Simulation summary

HSE06 run on Pd3TeSe in R3 finished: computed electronic band gap = 0.00 eV